KAsBr6 [R-3, rhombohedral] by r2SCAN+rVV10 → lowest optical phonon frequency 27 cm⁻¹, top of the phonon spectrum at Γ with the LO–TO correction applied 232 cm⁻¹, frequency of K vibrating in phase with its periodic images 92 cm⁻¹
Ba2SeCl2 [P-4m2, tetragonal] by r2SCAN+rVV10 → lowest optical phonon frequency 32 cm⁻¹, maximum vibrational wavenumber 213 cm⁻¹
chalcopyrite LiInTe2 [I-42d, tetragonal] by r2SCAN+rVV10 → lowest optical phonon frequency 43 cm⁻¹, top of the phonon spectrum at Γ with the LO–TO correction applied 334 cm⁻¹
CaPb2Cl6 [I4/mmm, tetragonal] by r2SCAN+rVV10 → lowest optical phonon frequency 31 cm⁻¹, maximum vibrational wavenumber 251 cm⁻¹
ζ-V2O5 [C2/m] by r2SCAN+rVV10 → lowest optical phonon frequency 80 cm⁻¹, top of the phonon spectrum at Γ with the LO–TO correction applied 1131 cm⁻¹
CaBeF4 [I41/amd] by r2SCAN+rVV10 → lowest optical phonon frequency 65 cm⁻¹, top of the phonon spectrum at Γ with the LO–TO correction applied 973 cm⁻¹, combined spectral width of the hyperbolic regions 295 cm⁻¹
K2TeSe4 [C2/m, monoclinic] by r2SCAN+rVV10 → lowest optical phonon frequency 56 cm⁻¹, top of the phonon spectrum at Γ with the LO–TO correction applied 252 cm⁻¹, frequency of K vibrating in phase with its periodic images 111 cm⁻¹
WMoO6 [R3] by r2SCAN+rVV10 → lowest optical phonon frequency 92 cm⁻¹, top of the phonon spectrum at Γ with the LO–TO correction applied 1039 cm⁻¹
Be(N3)Cl [Pnna, orthorhombic] by r2SCAN+rVV10 → lowest optical phonon frequency 17 cm⁻¹, top of the phonon spectrum at Γ with the LO–TO correction applied 2382 cm⁻¹, combined spectral width of the hyperbolic regions 430 cm⁻¹, lowest polar phonon frequency 362 cm⁻¹
Cs3BiBr6 [P21/c, monoclinic] by r2SCAN+rVV10 → lowest optical phonon frequency 13 cm⁻¹, maximum vibrational wavenumber 166 cm⁻¹
Li2CN2 [I4/mmm, tetragonal] by r2SCAN+D4 → lowest optical phonon frequency 290 cm⁻¹, top of the phonon spectrum at Γ with the LO–TO correction applied 2223 cm⁻¹, combined spectral width of the hyperbolic regions 291 cm⁻¹, lowest polar phonon frequency 405 cm⁻¹
NaY2AgSe4 [P2/m, monoclinic] by r2SCAN+rVV10 → lowest optical phonon frequency 32 cm⁻¹, top of the phonon spectrum at Γ with the LO–TO correction applied 237 cm⁻¹, frequency of Ag vibrating in phase with its periodic images 44 cm⁻¹
NaTaMoO6 [Cm, monoclinic] by r2SCAN+rVV10 → lowest optical phonon frequency 79 cm⁻¹, top of the phonon spectrum at Γ with the LO–TO correction applied 986 cm⁻¹, combined spectral width of the hyperbolic regions 637 cm⁻¹, lowest polar phonon frequency 79 cm⁻¹
Hg2SO4 [P2/c, monoclinic] by r2SCAN+D4 → lowest optical phonon frequency 31 cm⁻¹, top of the phonon spectrum at Γ with the LO–TO correction applied 1232 cm⁻¹, combined spectral width of the hyperbolic regions 384 cm⁻¹, lowest polar phonon frequency 31 cm⁻¹
TlAs4O6(N3) [P6/mmm, hexagonal] by r2SCAN+rVV10 → lowest optical phonon frequency 31 cm⁻¹, top of the phonon spectrum at Γ with the LO–TO correction applied 2145 cm⁻¹, combined spectral width of the hyperbolic regions 217 cm⁻¹, lowest polar phonon frequency 48 cm⁻¹
AgYOS [P4/nmm, tetragonal] by r2SCAN+rVV10 → lowest optical phonon frequency 19 cm⁻¹, top of the phonon spectrum at Γ with the LO–TO correction applied 582 cm⁻¹, combined spectral width of the hyperbolic regions 324 cm⁻¹
needle-like SrHfSe3 [Pnma, orthorhombic] by r2SCAN+rVV10 → lowest optical phonon frequency 36 cm⁻¹, top of the phonon spectrum at Γ with the LO–TO correction applied 242 cm⁻¹
KNaAl2Se4 [C2, monoclinic] by r2SCAN+rVV10 → lowest optical phonon frequency 38 cm⁻¹, top of the phonon spectrum at Γ with the LO–TO correction applied 429 cm⁻¹, frequency of Na vibrating in phase with its periodic images 110 cm⁻¹
BiTeCl [Pnma, orthorhombic] by r2SCAN+rVV10 → lowest optical phonon frequency 18 cm⁻¹, top of the phonon spectrum at Γ with the LO–TO correction applied 206 cm⁻¹
K4HfTe3Br2 [Cmcm, orthorhombic] by r2SCAN+rVV10 → lowest optical phonon frequency 28 cm⁻¹, top of the phonon spectrum at Γ with the LO–TO correction applied 173 cm⁻¹
K2Ta2NiAs4 [C222] by r2SCAN+rVV10 → lowest optical phonon frequency 60 cm⁻¹, top of the phonon spectrum at Γ with the LO–TO correction applied 277 cm⁻¹
Li7Ir2Pb [Cmmm, orthorhombic] by r²SCAN → lowest optical phonon frequency -34 cm⁻¹, highest zone-centre vibrational wavenumber excluding the longitudinal-optical (LO) shift 441 cm⁻¹
MgZr2N2I4 [C2/m] by r2SCAN+rVV10 → lowest optical phonon frequency -16 cm⁻¹, top of the phonon spectrum at Γ with the LO–TO correction applied 677 cm⁻¹
NaGaBrCl3 [Cm, monoclinic] by r2SCAN+rVV10 → lowest optical phonon frequency 56 cm⁻¹, top of the phonon spectrum at Γ with the LO–TO correction applied 394 cm⁻¹, frequency of Na vibrating in phase with its periodic images 94 cm⁻¹
RbNaBr2 [Fd-3m, cubic] by r2SCAN+rVV10 → lowest optical phonon frequency 39 cm⁻¹, top of the phonon spectrum at Γ with the LO–TO correction applied 178 cm⁻¹, frequency of Na vibrating in phase with its periodic images 132 cm⁻¹
CaSbS2I [C2/m] by r2SCAN+rVV10 → lowest optical phonon frequency 20 cm⁻¹, top of the phonon spectrum at Γ with the LO–TO correction applied 339 cm⁻¹
K4GeSe4 [P-43n] by r2SCAN+rVV10 → lowest optical phonon frequency 30 cm⁻¹, top of the phonon spectrum at Γ with the LO–TO correction applied 292 cm⁻¹, frequency of K vibrating in phase with its periodic images 114 cm⁻¹
K3CuI4 [I-43m] by r2SCAN+rVV10 → lowest optical phonon frequency 57 cm⁻¹, top of the phonon spectrum at Γ with the LO–TO correction applied 155 cm⁻¹, frequency of Cu vibrating in phase with its periodic images 92 cm⁻¹
Mg3BN3 [P4/mmm] by r2SCAN+rVV10 → lowest optical phonon frequency 152 cm⁻¹, top of the phonon spectrum at Γ with the LO–TO correction applied 1834 cm⁻¹, combined spectral width of the hyperbolic regions 427 cm⁻¹
ZrP2O6F2 [P-3m1, trigonal] by r2SCAN+rVV10 → lowest optical phonon frequency 12 cm⁻¹, top of the phonon spectrum at Γ with the LO–TO correction applied 1291 cm⁻¹
HfS2 [Pnma, orthorhombic] by r2SCAN+rVV10 → lowest optical phonon frequency 38 cm⁻¹, top of the phonon spectrum at Γ with the LO–TO correction applied 408 cm⁻¹
Ra2SrCl6 [Immm, orthorhombic] by r2SCAN+rVV10 → lowest optical phonon frequency 48 cm⁻¹, maximum vibrational wavenumber 207 cm⁻¹